Calculations on Sn6STe5 [P-3m1] (at 3 GPa) with PBEsol (remark: without LO-TO splitting) yield a highest phonon wavenumber at q = 0 (without LO–TO splitting) of 196 cm^-1.
Calculations on Mg₂CaBN₃ [P6₃/mmc] (-1.5% biaxial strain in the (0001) plane, other dimensions held) with PBEsol (remark: without LO-TO splitting) yield a highest phonon wavenumber at q = 0 (without LO–TO splitting) of 1737 cm^-1.